First-principles data

Within HSE06 (relaxed in HSE06) + transition-state theory with r2SCAN prefactors, interstitial H in amorphous In-Ga-Zn oxide (In:Ga:Zn = 2:1:3) (162-atom sample no. 3) (remark: a learned potential made the glass; the activation energy is too high, to judge by measurements) is found to have a diffusion activation energy of the defect (charge state +1, 100–400 °C) of 1.21 eV and a log10 of the pre-exponential factor of the diffusion coefficient in cm²/s, q = +1, from 100 to 400 °C of -1.2.
Within HSE06, wurtzite Al0.75Sc0.25N with Zn on 8.33% of the cation sites and Ti on 8.33% of the cation sites (stress-free, one quasi-random Al28Sc12Ti4Zn4N48 cell, single domain) (remark: not checked against measurements) is found to have a C11 of 309 GPa, a C12 of 146 GPa, a C13 of 131 GPa, a C33 of 218 GPa and a C44 of 98 GPa.
the Rh adatom on Rh-terminated Pnma Rh2Si(100) (ideal cut, lowest-energy termination) was studied in RPBE + transition-state theory with r2SCAN vibrations (remark: the same calculation in r2SCAN missed its lab check on pure metals' adatoms; a lower path may exist), where its log10 of the single-defect diffusivity transverse to [010] in cm² s⁻¹ at 300 °C equals -13.0, its log10 of the surface mass-transport diffusivity δD (cm³/s) at 100 °C across [010], stoichiometric crystal equals -32.6, its log10 of the surface mass-transport diffusivity δD (cm³/s) at 300 °C across [010], stoichiometric crystal equals -24.4 and its log10 of the surface mass-transport diffusivity δD (cm³/s) at 400 °C across [010], stoichiometric crystal equals -22.1.
A H atom occupying an O lattice site in α-aluminum(III) oxide (charge +1, no free-carrier scattering, 1e20 defects/cm³, averaged over directions) was studied in PBEsol (partly with r2SCAN force constants) + T-matrix and Boltzmann transport (remark: the same calculation in r2SCAN missed its lab check on dopants that give free carriers), where its phonon thermal conductivity at 300 K with the defect's mass mismatch but unchanged force constants equals 36.1 W m⁻¹ K⁻¹.